bare Cu(110), ordered monolayer of the carboxylic acid C19H38O2 (R-COOH → RCOO* + ½ H2, R = octadecyl), 4.46 molecules per nm², 2 per cell
functional: rev-vdW-DF2
remark: this kind of calculation missed its lab check; such changes were mostly too negative; a thicker slab binds a little more weakly
work function change upon coating: -0.35 eV